DFT results

TaNb$_{2}$C (tantalum niobium carbide) [P6$_{3}$/mmc] | OFR2 | density of states within about 0.2 eV of the Fermi level: 0.974 states/eV per atom
Hf3SiO8 [Immm] | PBEsol | shear modulus (Hill average): 108.3 GPa | Young's modulus (Hill average): 281.2 GPa | highest zone-centre vibration of the computed cell: 841.6 cm⁻¹ | energy of mixing from SiO2 and HfO2 in the P42/mnm structure: 100.5 meV/atom | Poisson's ratio (Hill average): 0.299 | longitudinal speed of sound in a polycrystal: 6.634 km/s